Relaxed structures from a DFT study of these cases:
- a Ga vacancy with added 3 H near the interface of SiO2 on the polar faces of GaN
- a Ga vacancy near the interface of SiO2 on the polar faces of GaN

They can include metastable forms and reference structures, such as a clean host or a free molecule. Learned potentials proposed many of the starting structures, and made any amorphous part.

A periodic cell (Ga78H9N75O73Si33, charge +2, net moment 2 μB), relaxed in r2SCAN:
268
Lattice="11.4786 0 0 -0.4415 11.4701 0 0.483 -0.349 25.1699" pbc="T T T"
N 2.31 8.856 0.409
N 8.481 7.23 0.523
N 4.597 11.132 0.588
N 9.4 4.206 0.7
N 3.251 5.74 0.717
N 0.137 6.482 0.698
N 5.415 8.037 0.673
N 1.878 0.461 0.837
N 1.02 3.473 0.844
N 6.291 4.965 0.778
N 10.71 9.572 0.825
N 7.722 10.375 0.84
N 10.311 1.199 0.896
N 7.204 1.961 0.866
N 4.119 2.738 0.904
Ga 4.069 9.372 1.211
Ga 3.71 0.902 1.323
Ga 8.071 5.468 1.318
Ga 1.889 7.072 1.251
Ga 10.283 7.746 1.257
Ga 7.209 8.576 1.332
Ga 1.028 10.092 1.319
Ga 6.764 0.147 1.369
Ga 8.987 2.451 1.437
Ga 2.77 3.997 1.433
Ga 11.145 4.749 1.371
Ga 4.999 6.252 1.41
Ga 0.559 1.711 1.497
Ga 5.886 3.223 1.472
Ga 9.459 10.903 1.493
N 1.904 7.059 3.231
N 10.265 7.788 3.241
N 4.093 9.338 3.209
N 6.756 0.148 3.325
N 3.678 0.916 3.303
N 11.158 4.736 3.323
N 8.079 5.513 3.275
N 4.991 6.28 3.331
N 7.196 8.554 3.281
N 1.024 10.085 3.274
N 0.585 1.691 3.415
N 8.958 2.456 3.386
N 5.872 3.216 3.395
N 2.775 3.989 3.358
N 9.423 10.861 3.413
Ga 3.21 5.782 3.94
Ga 0.129 6.535 3.908
Ga 8.524 7.281 3.939
Ga 5.418 8.077 3.917
Ga 2.343 8.827 3.914
Ga 10.746 9.556 3.947
Ga 4.546 11.112 3.933
Ga 1.916 0.393 3.958
Ga 10.292 1.185 4.027
Ga 7.192 1.927 3.998
Ga 4.095 2.698 3.991
Ga 1.008 3.483 3.998
Ga 9.392 4.25 3.978
Ga 6.328 5.008 3.972
Ga 7.639 10.345 3.958
N 1.9 0.394 5.914
N 7.175 1.932 5.939
N 4.086 2.712 5.945
N 1.005 3.473 5.929
N 9.378 4.255 5.925
N 6.316 5.012 5.917
N 3.224 5.775 5.882
N 0.133 6.531 5.88
N 8.517 7.285 5.897
N 5.427 8.073 5.904
N 2.336 8.837 5.873
N 10.746 9.568 5.901
N 7.638 10.345 5.913
N 4.548 11.119 5.897
N 10.29 1.176 5.972
Ga 8.942 2.461 6.544
Ga 11.156 4.739 6.539
Ga 4.985 6.283 6.517
Ga 1.908 7.049 6.506
Ga 10.282 7.8 6.541
Ga 7.208 8.566 6.52
Ga 4.09 9.347 6.498
Ga 9.418 10.834 6.547
Ga 6.756 0.144 6.561
Ga 3.653 0.914 6.551
Ga 0.599 1.684 6.569
Ga 5.863 3.23 6.559
Ga 2.755 4.006 6.559
Ga 8.061 5.519 6.598
Ga 1.011 10.097 6.572
N 1.935 7.05 8.44
N 6.765 0.137 8.526
N 3.646 0.911 8.507
N 0.612 1.674 8.527
N 8.924 2.455 8.473
N 5.849 3.234 8.512
N 2.717 4.012 8.506
N 11.146 4.717 8.483
N 4.942 6.072 8.458
N 10.277 7.801 8.496
N 7.303 8.579 8.49
N 4.025 9.401 8.469
N 9.432 10.816 8.5
N 8.041 5.513 8.569
N 1.005 10.105 8.554
H 6.389 8.261 8.796
H 4.681 8.677 8.75
Ga 10.276 1.177 9.027
Ga 0.163 6.518 9.016
Ga 7.175 1.948 9.147
Ga 4.051 2.735 9.08
Ga 9.384 4.216 9.145
Ga 4.551 11.17 9.147
Ga 1.909 0.406 9.24
Ga 0.972 3.459 9.205
Ga 3.183 5.772 9.22
Ga 8.557 7.264 9.226
Ga 2.285 8.797 9.16
Ga 10.742 9.55 9.22
Ga 7.686 10.373 9.197
Ga 6.304 4.972 9.29
H 5.561 7.859 10.506
N 10.238 1.182 10.903
N 0.238 6.519 10.88
N 3.993 2.758 10.962
N 7.129 1.945 11.093
N 9.362 4.206 11.083
N 3.242 5.768 11.136
N 2.388 8.793 11.094
N 7.746 10.355 11.139
N 4.543 11.146 11.117
N 0.903 3.429 11.228
N 8.518 7.269 11.193
N 1.934 0.408 11.296
N 6.223 4.95 11.287
N 10.794 9.484 11.256
N 5.495 8.034 11.512
Ga 4.111 9.363 11.547
Ga 11.11 4.844 11.632
Ga 6.81 0.154 11.733
Ga 0.434 1.571 11.73
Ga 8.929 2.414 11.683
Ga 10.367 7.59 11.703
Ga 9.549 10.911 11.705
Ga 3.75 1.051 11.771
Ga 5.726 3.102 11.754
Ga 2.718 3.988 11.816
Ga 8.03 5.446 11.801
Ga 1.899 6.997 11.816
Ga 1.094 10.036 11.923
Ga 7.345 8.623 11.983
Ga 4.903 6.189 12.09
O 10.626 6.061 13.071
O 10.95 0.325 13.205
O 4.884 2.025 13.22
H 2.752 3.95 13.34
H 1.688 6.932 13.322
O 8.917 1.978 13.438
O 6.177 11.221 13.449
O 8.182 5.324 13.585
O 1.486 9.74 13.649
O 7.487 8.924 13.76
O 4.818 6.287 13.891
Si 9.813 0.934 14.279
Si 9.607 5.587 14.272
Si 7.081 10.341 14.453
Si 4.957 2.418 14.832
O 8.479 11.143 14.786
O 6.066 3.62 14.882
O 3.192 8.072 14.902
Si 2.388 9.477 14.947
O 10.149 4.241 14.953
O 3.537 10.636 14.955
Si 3.922 6.655 15.188
O 3.51 2.922 15.341
O 9.629 6.82 15.315
O 2.783 5.495 15.373
O 10.578 1.683 15.481
O 0.981 3.49 15.698
O 6.088 10.221 15.739
O 5.426 1.184 15.751
Si 10.891 3.207 15.95
Si 2.485 4.016 15.96
Si 4.723 11.066 15.984
O 7.364 5.83 16.051
Si 6.771 4.303 16.181
O 1.506 9.539 16.283
Si 8.508 6.933 16.466
O 4.767 6.79 16.599
O 7.899 3.284 16.72
O 8.147 8.504 16.667
O 10.457 9.846 16.842
O 5.609 4.433 17.311
O 10.347 3.361 17.483
O 2.622 4.092 17.546
Si 0.452 9.554 17.48
Si 8.982 9.635 17.491
O 4.196 10.786 17.487
O 8.07 10.96 17.683
Si 5.267 5.918 17.896
O 9.106 6.468 17.897
Si 8.819 3.193 18.061
O 0.489 8.128 18.266
O 0.868 10.738 18.521
O 6.598 6.407 18.729
O 8.582 1.804 18.833
Si 2.73 4.873 18.937
Si 4.84 -0.147 18.997
Si 7.973 0.319 18.985
O 4.062 5.799 18.962
O 9.335 9.175 19.013
O 6.376 0.328 19.121
O 8.354 4.345 19.114
Si 8.134 5.951 19.09
O 3.925 1.182 19.221
O 1.453 5.819 19.22
Si 0.972 7.317 19.581
Si 1.118 -0.15 20.02
O 2.852 3.668 19.99
O 4.005 10.113 20.035
O 1.506 1.417 20.132
Si 2.986 2.085 20.19
O 2.228 8.107 20.233
O 8.079 11.058 20.336
Si 9.366 10.088 20.356
O 8.598 6.584 20.501
O 10.637 11.074 20.483
O 11.224 7.17 20.65
Si 2.828 9.432 20.932
O 1.657 10.546 21.057
Si 9.765 7.373 21.298
O 9.413 8.945 21.488
O 3.701 2.05 21.644
O 5.487 0.086 22.289
O 3.221 9.006 22.473
Si 4.66 1.386 22.694
O 9.718 6.79 22.848
O 5.87 2.288 23.366
O 5.696 8.949 23.371
O 11.137 4.531 23.524
O 1.175 7.577 23.461
O 9.746 2.223 23.641
O 4.991 4.343 23.576
O 8.472 4.487 23.586
O 2.382 4.953 23.567
O 1.105 1.188 23.721
O 7.001 6.522 23.676
O 4.362 6.804 23.731
O 7.775 -0.244 23.807
O 8.248 8.626 23.841
Si 2.257 8.702 23.761
O 9.9 10.637 23.812
Ga 5.595 10.685 23.79
O 3.689 0.85 23.904
Ga 0.816 5.848 23.909
O 1.506 10.149 23.887
Ga 6.737 4.488 24.01
Si 8.591 7.066 23.96
Ga 10.838 0.883 24.089
Si 9.847 3.762 24.05
Si 3.814 5.317 24.107
Si 5.744 7.568 24.084
Si 8.436 10.169 24.24
Si 2.244 0.221 24.252
H 7.712 1.58 25.011
H 1.504 3.073 24.99
H 11.141 9.349 24.979
H 4.67 2.429 25.059

A periodic cell (Ga78H9N75O73Si33, charge +2, net moment 2 μB), relaxed in r2SCAN:
268
Lattice="11.4786 0 0 -0.4415 11.4701 0 0.483 -0.349 25.1699" pbc="T T T"
N 2.288 8.862 0.418
N 8.457 7.211 0.504
N 4.589 11.137 0.591
N 9.377 4.194 0.691
N 6.248 4.888 0.736
N 3.211 5.741 0.705
N 0.109 6.49 0.697
N 5.403 8.02 0.696
N 1.88 0.475 0.833
N 0.999 3.48 0.837
N 10.699 9.573 0.816
N 7.719 10.373 0.837
N 10.309 1.202 0.893
N 7.195 1.939 0.883
N 4.1 2.737 0.943
Ga 1.865 7.074 1.238
Ga 10.254 7.746 1.239
Ga 4.046 9.376 1.155
Ga 3.704 0.901 1.331
Ga 11.116 4.752 1.348
Ga 8.016 5.44 1.253
Ga 4.985 6.189 1.333
Ga 7.217 8.567 1.279
Ga 1.014 10.107 1.3
Ga 6.756 0.13 1.368
Ga 8.976 2.444 1.425
Ga 2.748 4.001 1.419
Ga 0.556 1.716 1.487
Ga 5.871 3.189 1.504
Ga 9.455 10.907 1.48
N 8.056 5.505 3.246
N 1.885 7.06 3.229
N 10.243 7.789 3.236
N 4.063 9.35 3.205
N 6.745 0.137 3.33
N 3.665 0.91 3.316
N 11.14 4.736 3.314
N 4.974 6.258 3.316
N 7.188 8.552 3.28
N 1.007 10.088 3.267
N 0.575 1.69 3.412
N 8.945 2.45 3.382
N 5.858 3.198 3.421
N 2.756 3.986 3.354
N 9.411 10.86 3.407
Ga 5.391 8.071 3.627
Ga 3.179 5.776 3.924
Ga 0.109 6.533 3.895
Ga 8.514 7.258 3.925
Ga 2.313 8.825 3.912
Ga 10.731 9.554 3.939
Ga 4.538 11.119 3.942
Ga 1.902 0.391 3.958
Ga 10.283 1.185 4.018
Ga 7.187 1.915 4.001
Ga 4.074 2.695 3.992
Ga 0.989 3.484 3.989
Ga 9.374 4.248 3.96
Ga 6.328 4.99 3.958
Ga 7.633 10.35 3.957
N 1.889 0.391 5.917
N 7.176 1.915 5.941
N 4.073 2.716 5.949
N 0.986 3.468 5.927
N 9.367 4.253 5.918
N 6.323 4.98 5.902
N 3.195 5.758 5.868
N 0.127 6.526 5.876
N 8.52 7.27 5.889
N 2.309 8.835 5.868
N 10.73 9.565 5.898
N 7.637 10.344 5.909
N 4.541 11.132 5.897
N 10.283 1.175 5.967
N 5.417 8.04 6.265
Ga 8.938 2.459 6.543
Ga 11.143 4.737 6.534
Ga 4.951 6.148 6.527
Ga 1.9 7.045 6.505
Ga 10.284 7.795 6.54
Ga 9.417 10.841 6.55
Ga 6.753 0.135 6.574
Ga 3.638 0.924 6.561
Ga 0.588 1.679 6.568
Ga 5.863 3.202 6.559
Ga 2.73 3.992 6.56
Ga 8.054 5.511 6.602
Ga 7.29 8.579 6.551
Ga 3.985 9.435 6.59
Ga 0.986 10.098 6.58
H 5.305 8.09 7.297
N 1.924 7.052 8.443
N 6.769 0.143 8.529
N 3.642 0.928 8.51
N 0.608 1.675 8.527
N 8.923 2.459 8.473
N 5.849 3.228 8.511
N 2.701 4.01 8.512
N 11.14 4.722 8.487
N 4.921 6.015 8.467
N 10.262 7.801 8.501
N 7.322 8.604 8.52
N 4.049 9.396 8.505
N 9.439 10.826 8.5
N 8.034 5.516 8.572
N 0.993 10.101 8.558
H 6.359 8.414 8.8
Ga 10.276 1.182 9.03
Ga 0.155 6.527 9.005
Ga 7.172 1.943 9.149
Ga 4.05 2.736 9.077
Ga 9.377 4.218 9.145
Ga 2.354 8.818 9.125
Ga 4.543 11.125 9.125
Ga 1.912 0.401 9.233
Ga 0.963 3.454 9.204
Ga 3.173 5.774 9.204
Ga 8.537 7.268 9.242
Ga 10.742 9.552 9.225
Ga 7.696 10.393 9.207
Ga 6.301 4.964 9.296
H 5.559 7.859 10.457
N 10.239 1.184 10.906
N 0.234 6.522 10.882
N 3.995 2.762 10.962
N 7.135 1.949 11.095
N 9.365 4.208 11.083
N 2.379 8.802 11.091
N 7.75 10.362 11.148
N 4.55 11.155 11.111
N 0.902 3.428 11.234
N 3.234 5.765 11.15
N 8.522 7.266 11.208
N 1.936 0.41 11.294
N 6.227 4.946 11.293
N 10.794 9.487 11.265
Ga 4.133 9.353 11.448
N 5.505 8.022 11.468
Ga 11.108 4.84 11.635
Ga 6.806 0.156 11.735
Ga 0.433 1.564 11.74
Ga 8.93 2.414 11.687
Ga 1.902 7.023 11.744
Ga 10.362 7.602 11.709
Ga 9.548 10.915 11.713
Ga 3.757 1.042 11.757
Ga 5.731 3.1 11.759
Ga 2.719 3.975 11.803
Ga 8.032 5.443 11.807
Ga 1.097 10.046 11.927
Ga 7.335 8.627 11.976
Ga 4.921 6.202 12.076
O 10.662 6.058 13.08
O 10.97 0.345 13.206
O 4.895 2.031 13.214
H 2.752 3.948 13.335
H 1.697 6.969 13.29
O 8.935 1.992 13.446
O 6.199 11.256 13.461
O 8.214 5.303 13.585
O 1.458 9.748 13.665
O 7.464 8.926 13.754
O 4.817 6.292 13.877
Si 9.824 0.94 14.283
Si 9.632 5.584 14.278
Si 7.088 10.35 14.452
Si 4.971 2.421 14.825
O 8.505 11.132 14.768
O 6.074 3.629 14.875
O 3.138 8.042 14.855
Si 2.383 9.48 14.946
O 10.182 4.249 14.97
O 3.56 10.608 14.952
Si 3.905 6.646 15.165
O 3.516 2.921 15.318
O 2.763 5.476 15.319
O 9.639 6.833 15.3
O 10.574 1.681 15.499
O 5.426 1.185 15.745
O 0.991 3.462 15.724
O 6.106 10.234 15.746
Si 10.897 3.201 15.972
Si 2.491 4.005 15.953
O 7.358 5.863 16.026
Si 4.732 11.066 15.989
Si 6.779 4.33 16.167
O 1.542 9.544 16.306
Si 8.515 6.954 16.45
O 4.728 6.789 16.583
O 7.912 3.32 16.709
O 8.185 8.532 16.659
O 10.502 9.872 16.852
O 5.615 4.454 17.294
O 10.348 3.364 17.5
O 2.668 4.116 17.528
Si 0.49 9.585 17.51
Si 9.024 9.656 17.493
O 4.201 10.799 17.489
O 8.116 10.983 17.68
Si 5.26 5.931 17.887
O 9.107 6.471 17.875
Si 8.812 3.212 18.066
O 0.517 8.161 18.3
O 0.909 10.786 18.533
O 6.596 6.437 18.696
O 8.559 1.825 18.833
Si 2.744 4.867 18.94
Si 4.863 -0.172 19.015
Si 8 0.32 18.989
O 4.07 5.806 18.966
O 9.373 9.194 19.013
O 6.407 0.276 19.126
O 8.343 4.367 19.111
Si 8.129 5.976 19.073
O 1.452 5.802 19.195
O 3.977 1.165 19.274
Si 0.987 7.299 19.591
O 2.87 3.656 19.978
O 4.02 10.062 20.014
Si 1.177 -0.145 20.059
O 2.267 8.043 20.244
O 1.622 1.396 20.279
Si 3.096 2.095 20.276
O 8.128 11.076 20.338
Si 9.415 10.106 20.36
O 8.592 6.628 20.469
O 10.679 11.102 20.486
O 11.232 7.142 20.653
Si 2.859 9.381 20.93
O 1.667 10.465 21.061
Si 9.77 7.374 21.291
O 9.465 8.956 21.486
O 3.926 2.183 21.665
O 5.408 0.065 22.3
O 3.245 8.956 22.467
Si 4.818 1.479 22.778
O 9.676 6.76 22.823
O 5.717 8.967 23.423
O 4.92 4.459 23.5
O 11.069 4.572 23.526
O 2.322 5.035 23.549
O 1.117 7.642 23.488
O 9.755 2.221 23.619
O 6.028 2.251 23.555
O 8.371 4.429 23.623
O 1.124 1.208 23.721
O 6.973 6.558 23.654
O 7.792 -0.239 23.798
O 4.284 6.899 23.788
O 8.302 8.633 23.841
Si 2.268 8.711 23.753
O 9.919 10.65 23.819
Ga 5.607 10.71 23.768
O 3.716 0.977 23.925
Ga 6.617 4.026 23.941
Ga 0.752 5.895 23.894
Si 8.534 7.046 23.925
O 1.597 10.196 23.87
Si 9.793 3.763 24.032
Ga 10.857 0.897 24.078
Si 3.769 5.377 24.072
Si 5.736 7.556 24.076
Si 2.3 0.274 24.238
Si 8.451 10.173 24.227
H 7.664 1.557 25.027
H 1.486 3.077 24.982
H 11.127 9.347 24.968
H 4.663 2.414 25.098

A periodic cell (Ga78H9N75O73Si33, charge +2, net moment 2 μB), relaxed in r2SCAN:
268
Lattice="11.4786 0 0 -0.4415 11.4701 0 0.483 -0.349 25.1699" pbc="T T T"
N 2.304 8.859 0.402
N 8.484 7.203 0.487
N 4.61 11.147 0.57
N 9.399 4.191 0.679
N 6.272 4.88 0.72
N 3.228 5.736 0.687
N 0.138 6.488 0.679
N 5.424 8.018 0.691
N 1.902 0.477 0.826
N 1.028 3.478 0.824
N 10.721 9.577 0.792
N 7.742 10.387 0.815
N 10.333 1.203 0.873
N 7.211 1.942 0.869
N 4.126 2.744 0.947
Ga 4.059 9.39 1.109
Ga 8.034 5.435 1.234
Ga 1.892 7.069 1.224
Ga 10.286 7.746 1.207
Ga 7.253 8.578 1.226
Ga 6.773 0.136 1.345
Ga 3.726 0.909 1.314
Ga 11.143 4.75 1.321
Ga 5.003 6.168 1.3
Ga 1.035 10.11 1.28
Ga 8.993 2.437 1.399
Ga 2.772 4.004 1.417
Ga 0.576 1.718 1.472
Ga 5.895 3.192 1.504
Ga 9.479 10.91 1.458
N 8.075 5.505 3.235
N 1.916 7.053 3.22
N 10.28 7.793 3.202
N 7.217 8.566 3.233
N 4.078 9.359 3.177
N 6.762 0.146 3.313
N 3.685 0.916 3.309
N 11.171 4.734 3.288
N 4.996 6.255 3.293
N 1.03 10.089 3.25
N 0.594 1.692 3.4
N 8.96 2.44 3.361
N 5.878 3.209 3.425
N 2.783 3.994 3.357
N 9.433 10.86 3.388
Ga 5.417 8.073 3.469
Ga 1.921 0.393 3.94
Ga 9.407 4.236 3.91
Ga 3.216 5.78 3.941
Ga 0.135 6.529 3.872
Ga 8.544 7.274 3.863
Ga 2.332 8.822 3.888
Ga 10.754 9.557 3.915
Ga 7.651 10.36 3.927
Ga 4.558 11.124 3.919
Ga 10.302 1.184 4
Ga 7.202 1.921 3.994
Ga 4.095 2.699 3.993
Ga 1.015 3.484 3.977
Ga 6.341 5.002 3.965
N 8.555 7.306 5.815
N 2.335 8.828 5.847
N 1.906 0.388 5.904
N 7.179 1.923 5.944
N 1.014 3.463 5.916
N 9.413 4.229 5.864
N 6.351 5.002 5.924
N 3.245 5.76 5.89
N 0.149 6.522 5.857
N 10.753 9.572 5.878
N 7.648 10.356 5.882
N 4.558 11.12 5.881
N 10.296 1.174 5.955
N 4.096 2.713 5.958
Ga 8.138 5.532 6.443
Ga 3.655 0.912 6.538
Ga 8.948 2.455 6.522
Ga 11.172 4.73 6.513
Ga 1.924 7.038 6.493
Ga 10.314 7.803 6.51
N 5.441 8.05 6.481
Ga 7.312 8.586 6.522
Ga 4.033 9.397 6.528
Ga 9.43 10.838 6.53
Ga 6.762 0.136 6.56
Ga 0.602 1.677 6.555
Ga 5.877 3.22 6.574
Ga 2.75 3.993 6.57
Ga 1.011 10.094 6.558
Ga 4.978 6.134 6.672
H 5.435 8.037 7.517
N 8.23 5.604 8.415
N 1.922 7.04 8.427
N 6.764 0.138 8.529
N 3.622 0.888 8.5
N 0.6 1.663 8.517
N 8.905 2.449 8.459
N 5.821 3.181 8.544
N 2.692 4.001 8.521
N 11.134 4.705 8.465
H 7.217 5.573 8.51
N 10.314 7.814 8.475
N 7.504 8.651 8.453
N 3.888 9.533 8.46
N 0.997 10.095 8.544
N 9.439 10.822 8.489
N 4.964 6.142 8.591
Ga 10.27 1.181 9.022
Ga 0.164 6.5 9.006
Ga 3.985 2.682 9.087
Ga 9.385 4.187 9.127
Ga 1.888 0.387 9.235
Ga 7.165 1.94 9.171
Ga 0.959 3.447 9.2
Ga 3.181 5.793 9.22
Ga 8.605 7.318 9.245
Ga 2.275 8.771 9.174
Ga 10.743 9.554 9.22
Ga 7.684 10.4 9.219
Ga 4.56 11.181 9.172
Ga 5.771 4.799 9.559
H 5.531 7.798 10.457
N 10.22 1.17 10.898
N 0.217 6.502 10.871
N 3.987 2.736 10.98
N 7.115 1.928 11.117
N 9.327 4.196 11.055
N 2.365 8.77 11.104
N 4.536 11.133 11.134
N 0.877 3.412 11.227
N 3.213 5.743 11.161
N 8.502 7.245 11.19
N 7.739 10.348 11.151
N 1.914 0.39 11.289
N 10.78 9.469 11.262
N 6.154 4.893 11.421
N 5.483 8.001 11.467
Ga 4.108 9.329 11.492
Ga 11.085 4.828 11.62
Ga 0.415 1.555 11.738
Ga 8.916 2.4 11.686
Ga 10.355 7.572 11.715
Ga 9.539 10.9 11.714
Ga 6.802 0.132 11.754
Ga 3.722 1.018 11.78
Ga 2.691 3.966 11.831
Ga 8.001 5.426 11.794
Ga 1.871 6.979 11.826
Ga 5.707 3.027 11.869
Ga 1.084 10.02 11.936
Ga 7.31 8.606 11.966
Ga 4.846 6.213 12.154
O 10.603 6.04 13.058
O 10.959 0.337 13.198
O 4.849 1.985 13.26
H 1.641 6.94 13.332
O 8.927 1.981 13.443
H 2.724 3.898 13.355
O 6.189 11.247 13.477
O 8.171 5.281 13.573
O 7.455 8.917 13.743
O 1.482 9.771 13.666
O 4.788 6.334 13.942
Si 9.818 0.931 14.283
Si 9.59 5.568 14.269
Si 7.082 10.334 14.459
O 8.5 11.12 14.763
Si 4.941 2.406 14.871
O 6.041 3.62 14.876
O 10.148 4.235 14.956
O 3.114 8.066 14.951
Si 2.378 9.507 14.97
O 3.567 10.626 14.953
Si 3.875 6.67 15.24
O 9.602 6.821 15.285
O 3.491 2.903 15.36
O 2.767 5.478 15.401
O 10.571 1.678 15.49
O 0.969 3.483 15.724
O 5.437 1.183 15.781
O 6.103 10.221 15.754
Si 10.88 3.203 15.965
Si 2.474 3.999 15.994
O 7.33 5.86 16.022
Si 4.733 11.061 16.005
Si 6.75 4.329 16.169
O 1.515 9.635 16.309
Si 8.491 6.947 16.448
O 4.721 6.814 16.643
O 7.885 3.321 16.709
O 8.172 8.526 16.661
O 10.476 9.884 16.851
O 5.586 4.451 17.294
O 10.325 3.361 17.489
Si 0.468 9.618 17.515
Si 9.004 9.655 17.498
O 4.191 10.795 17.499
O 2.636 4.053 17.573
O 8.083 10.972 17.683
Si 5.239 5.919 17.919
O 9.085 6.458 17.869
Si 8.793 3.207 18.061
O 0.52 8.179 18.279
O 0.866 10.811 18.553
O 6.581 6.414 18.722
O 8.549 1.816 18.824
Si 4.843 -0.162 19.024
Si 7.977 0.318 18.991
Si 2.714 4.843 18.965
O 4.051 5.766 18.994
O 9.368 9.201 19.017
O 6.385 0.293 19.132
O 8.334 4.355 19.116
Si 8.119 5.963 19.078
O 1.428 5.801 19.171
O 3.948 1.171 19.281
Si 0.985 7.306 19.565
O 2.815 3.653 20.029
O 4.004 10.063 20.008
Si 1.158 -0.15 20.091
O 2.279 8.026 20.216
O 1.622 1.377 20.347
Si 3.088 2.095 20.312
O 8.106 11.073 20.339
Si 9.398 10.11 20.368
O 8.597 6.62 20.465
O 10.657 11.109 20.519
O 11.233 7.166 20.632
Si 2.854 9.363 20.918
O 1.638 10.418 21.063
Si 9.773 7.378 21.278
O 9.442 8.953 21.485
O 3.963 2.202 21.669
O 5.369 0.047 22.288
O 3.254 8.925 22.446
Si 4.851 1.478 22.779
O 9.695 6.756 22.807
O 5.737 8.968 23.426
O 4.941 4.457 23.491
O 11.088 4.575 23.517
O 2.341 5.046 23.524
O 1.113 7.656 23.485
O 6.074 2.225 23.558
O 9.775 2.222 23.605
O 8.387 4.433 23.62
O 6.991 6.559 23.64
O 1.145 1.21 23.71
Si 2.282 8.71 23.736
Ga 5.632 10.721 23.724
O 7.82 -0.242 23.764
O 4.3 6.902 23.785
O 8.327 8.625 23.849
O 9.946 10.647 23.798
O 3.732 1.02 23.939
Ga 6.63 3.989 23.921
Ga 0.773 5.9 23.873
Si 8.553 7.034 23.909
O 1.642 10.207 23.858
Si 9.811 3.764 24.017
Si 3.79 5.374 24.049
Ga 10.879 0.897 24.055
Si 5.753 7.552 24.063
Si 2.33 0.287 24.229
Si 8.475 10.175 24.203
H 11.15 9.354 24.945
H 7.66 1.57 25.011
H 1.526 3.071 24.97
H 4.69 2.423 25.1
